{"formula": "hexagonal Mn₂BiSb", "sg": "P-6m2", "xc": "DFT (r2SCAN)", "E_f [eV/atom]": -0.1}